Density: calculated and measured

alpha-CO (P213)
- calculated, HSE06+D3: 1.055 g/cm³
- calculated, rev-vdW-DF2: 1.104 g/cm³
- measured: 1.05 g/cm³ (solid, corrected to 0 K)
- measured: 1.028 g/cm³ (α, 21 K)

Hf5GaSb3 (P63/mcm)
- calculated, DFT (r2SCAN): 12 g/cm³
- calculated, DFT (PBE): 11.8 g/cm³
- measured: 12.398 g/cm³ (hexagonal, X-ray density)

BaCdGeS4 (Fdd2)
- calculated, r2SCAN+rVV10: 4.06 g/cm³
- measured: 3.96 g/cm³ (orthorhombic, directly measured, not X-ray)
- measured: 4.08 g/cm³ (orthorhombic, calculated from lattice parameters)

Tl2SeO4 (Pnma)
- calculated, r2SCAN+rVV10: 7.23 g/cm³
- calculated, DFT (r2SCAN): 6.92 g/cm³
- calculated, hybrid DFT (HSE06): 6.45 g/cm³
- measured: 6.875 g/cm³
- measured: 7.043 g/cm³
- measured: 6.88 g/cm³ (orthorhombic)

Na2MnCl4 (Pbam)
- calculated, DFT (r2SCAN): 2.56 g/cm³
- calculated, r2SCAN+U+rVV10: 2.61 g/cm³
- calculated, r2SCAN+rVV10: 2.62 g/cm³
- calculated, DFT (PBEsol): 2.608 g/cm³
- calculated, DFT (PBE): 2.48 g/cm³
- calculated, r2SCAN+U: 2.55 g/cm³
- measured: 2.54 g/cm³ (Sr2PbO4 type, single crystal, X-ray density)
- measured: 2.53 g/cm³ (Sr2PbO4 type, single crystal, flotation in toluene)

alpha-SrSiO3 (C2/c)
- calculated, r2SCAN+rVV10: 3.69 g/cm³
- calculated, r2SCAN0: 3.69 g/cm³
- calculated, DFT (r2SCAN): 3.65 g/cm³
- calculated, hybrid DFT (HSE06): 3.63 g/cm³
- calculated, PBE0: 3.64 g/cm³
- calculated, r2SCANh: 3.67 g/cm³
- calculated, HSEsol: 3.74 g/cm³
- measured: 3.65 g/cm³ (monoclinic)

pyrochlore Tm2Ti2O7
- calculated, DFT (r2SCAN): 7.26 g/cm³
- calculated, hybrid DFT (HSE06): 7.29 g/cm³
- measured: 7010 kg/m³, or 7.01 g/cm³

Fe3Ga4 (C2/m)
- calculated, DFT (r2SCAN): 7.73 g/cm³
- measured: 7.58 g/cm³ (Fe3Ga4 type, monoclinic, direct density measurement)

(NO)(BF4) (Pnma)
- calculated, r2SCAN+rVV10: 2.44 g/cm³
- calculated, HSE06+D3: 2.19 g/cm³
- measured: 2.185 g/cm³ (rhombic, 298 K)

MoB (I41/amd)
- calculated, DFT (PBE): 8.53 g/cm³
- calculated, DFT (PBEsol): 8.711 g/cm³
- calculated, DFT (r2SCAN): 8.61 g/cm³
- calculated, DFT (LDA): 8.83 g/cm³
- measured: 8.8 g/cm³ (α)
- measured: 8.77 g/cm³ (α, tetragonal)
- measured: 8.65 g/cm³ (α)

BaYSi4N7 (P63mc)
- calculated, hybrid DFT (HSE06): 4.65 g/cm³
- calculated, r2SCAN+rVV10: 4.65 g/cm³
- calculated, DFT (r2SCAN): 4.62 g/cm³
- measured: 4.634 g/cm³ (powder, from X-ray cell)

Pb3Zn3(TeO6)(PO4)2 (P321)
- calculated, r2SCANh: 6.47 g/cm³
- calculated, hybrid DFT (HSE06): 6.35 g/cm³
- calculated, DFT (r2SCAN): 6.44 g/cm³
- calculated, r2SCAN+rVV10: 6.54 g/cm³
- measured: 6.469 g/cm³ (trigonal, calculated from X-ray cell)

Aurivillius-phase SrBi2Ta2O9 (Cmc21)
- calculated, hybrid DFT (HSE06): 8.6 g/cm³
- calculated, r2SCAN+rVV10: 8.84 g/cm³
- calculated, DFT (r2SCAN): 8.66 g/cm³
- measured: 8.801 g/cm³ (from XRD lattice parameters)
- measured: 8.785 g/cm³ (orthorhombic layered perovskite, theoretical density from lattice constants)

NaOH·H2O (Pbca)
- calculated, r2SCAN+rVV10: 1.89 g/cm³
- calculated, DFT (r2SCAN): 1.8 g/cm³
- calculated, HSE06+D3: 1.839 g/cm³
- measured: 1710 kg/m³, or 1.71 g/cm³

anticuprite Cd(CN)2
- calculated, DFT (r2SCAN): 2.07 g/cm³
- measured: 2.23 g/cm³ (cubic)

SiAs2 (Pbam)
- calculated, HSE06+D3: 4.63 g/cm³
- measured: 4.3 g/cm³